DFT results

Q: What does MACE-MPA-0 (machine-learned potential) give for neutral interstitial Si in CdSiN2 (R3m) (28-atom cell, μi = μi(pure element))?
A: The defect formation enthalpy ΔHf is -1.04 eV.